{"formula": "bixbyite indium oxide", "sg": "No. 206", "case": "pair made of magnesium on the indium site and magnesium on the indium site, charge -1, spin 1/2, on the In site with 6 O at a mean 2.18 Å and the In site with 6 O at a mean 2.19 Å, about C1 symmetry, nucleus: In with 6 O at 2.12 to 2.27 Å, 2.27 Å from the atom with the most spin", "xc": "HSE06 hybrid DFT", "remark": "this charge is never the stable one; the isotropic part lacks core polarization", "smallest-magnitude principal value of the ¹¹⁵In hyperfine tensor [MHz]": -63.0, "intermediate-magnitude principal value of the ¹¹⁵In hyperfine tensor [MHz]": -64.2, "largest-magnitude principal value of the ¹¹⁵In hyperfine tensor [MHz]": -72.1}